crystal & symmetry & method & calculated bandgap [eV] \\
\hline
BaPt$_{4}$Se$_{6}$ & C2/m & hybrid DFT (HSE06) & 1.26 \\